Calculated properties

## orthorhombic AgSbSe2S in No. 36
DFT-PBEsol results
remark: doubtful: the cell and its end members may not have kept one structure
energy of mixing from AgSbSe3 and AgSbS3 in the Cmcm structure: 14.75 meV/atom